{"compound": "LaRuP", "space_group": "P4/nmm", "method": "PBE", "volume [Å3/atom]": 22.2}
{"compound": "WMoNi6", "space_group": "P4/mmm", "method": "r²SCAN", "total magnetic moment per atom [μB/atom]": 0.00}
{"compound": "KCoO2", "space_group": "P41212", "method": "r2SCAN+rVV10", "crystallographic density Dx [g/cm3]": 3.62, "formation energy ΔEcp relative to the most competing phases [meV per atom]": 47, "atomisation energy per atom [eV atom⁻¹]": 4.38, "measured": "KCoO2 (tetragonal, P4/nmm): density = 3.65 g/cm³ (powder, directly measured, not X-ray density)"}
{"compound": "Ag3CoF6", "space_group": "C2/m", "method": "r2SCAN+U", "maximum atomic magnetic moment μ_max [Bohr magnetons]": 3.12, "magnetisation μ0M [T]": 0.00, "E(lowest non-FM order) − E(FM) [meV per magnetic atom]": -2.4}